At the DFT-PBEsol level, orthorhombic PbRuO₃ (Pnma) (under 4 GPa pressure) (remark: doubtful: the cell's symmetry or starting geometry may have kept it from a lower structure) shows a spin polarization near the Fermi level of -10.89 % and a largest on-site spin moment of 0.459 μ_B.